Calculated properties

| Compound | Space group | Case | Functional | Remark | Result |
|---|---|---|---|---|---|
| P2SnTeZn2(001) | I-4m2 | - | r2SCAN | may be polar | γ_surf 1.44 J m-2 |
| Fe4RuSi5 | R-3m | spin-orbit: if heavy | isotropic Eliashberg theory in r²SCAN | - | isotropic Eliashberg T_c (r2SCAN, SOC-corrected where applicable) 0.0 K |